Computed values

Q: What does HSEsol give for the (110) surface of Pt3Pd2 [I4/mmm] (5.8 Å film) (remark: doubtful: it includes the strain energy of another functional's geometry)?
A: The surface energy is 2.11 J/m².